Task: estimate the r²SCAN+rVV10 result for LaEu₂SnN (space group P4/mmm, no. 123).
Answer: interband ε2 averaged over 800–2500 nm 16

Q: What does r2SCAN give for Sc₆As₂Te₃Se (space group C2/m, no. 12)?
A: The interband ε2 averaged over 800–2500 nm is 9.1.

Task: estimate the r2SCAN result for MgIr₃Al₂ (space group Cmmm, no. 65).
Answer: interband ε2 averaged over 800–2500 nm 13

Task: estimate the r2SCAN result for SrMg₂Ga₄ (space group Immm, no. 71).
Answer: interband ε2 averaged over 800–2500 nm 16

Task: estimate the r2SCAN result for BaAu₄Al (space group C2/m, no. 12).
Answer: interband ε2 averaged over 800–2500 nm 40

Q: What does r2SCAN give for Sc2HfPt3Ge3 (space group Amm2)?
A: The interband ε2 averaged over 800–2500 nm is 20.

Q: What does r2SCAN give for BaGa₂Si₂ (space group Cmcm, no. 63)?
A: The interband ε2 averaged over 800–2500 nm is 12.

Task: estimate the r2SCAN result for RhPd₂Pt (space group P4/mmm, no. 123).
Answer: interband ε2 averaged over 800–2500 nm 54